Simulation summary

When ZrSrN₂ [R3̄m] (-1.6% (0001) biaxial strain) is calculated with BLYP, the energy relative to the unstrained cell is 8.568 meV/atom and the mean in-plane stress, positive in tension is -5.790 GPa.
When Ti₃SrBa₂O₉ [P3m1] (-0.75% (001) biaxial strain) is calculated with MACE-MPA-0 (machine-learned potential), the energy relative to the unstrained cell is 0.739 meV/atom and the mean in-plane stress, positive in tension is -1.599 GPa.
We ran rev-vdW-DF2 on ordered SnS₀.₅Se₀.₅ [Pmn2₁] (-3% (010) biaxial strain) and found that its energy relative to the unstrained cell is 13.89 meV/atom and its mean in-plane stress, positive in tension is -2.962 GPa.
We ran PBEsol on ordered Mg₀.₅Zn₀.₅O [R3m] (-1.2% (0001) biaxial strain) and found that its energy relative to the unstrained cell is 2.927 meV/atom and its mean in-plane stress, positive in tension is -3.132 GPa.